compound & symmetry & method & remark & result \\
\hline
SrLaTiO4 & I4mm & SCAN & - & net spin moment 0.00 Bohr magnetons per atom \\
CaAu2Si2 & I4/mmm & DFT-PBEsol & - & heat of formation -0.55 eV per atom \\
half-Heusler YNiBi & F-43m & DFT-r2SCAN & - & net spin moment 0.00 Bohr magnetons per atom \\
Rb2Er(SeO3)F3 & R3m & r2SCAN+rVV10 & 4f moments left out & net spin moment 0.00 Bohr magnetons per atom \\